## In3GaSb4 (#8), (0 1 0) surface, 4.6 Å slab
GGA-PBE results
surface energy: 0.29 J/m²

## NiAs-type nickel bismuthide, (10-10) surface, 7.2 Å slab
MACE-MPA-0 (machine-learned potential) results
surface energy: 0.67 J/m²

## orthorhombic nickel germanide, (0 1 0) surface, 3.5 Å slab
LDA results
remark: doubtful: it includes the strain energy of another functional's geometry
surface energy: 1.62 J/m²

## orthorhombic platinum silicide (#62), (0 1 0) surface, 3.6 Å slab
GGA-PBEsol results
surface energy: 1.39 J/m²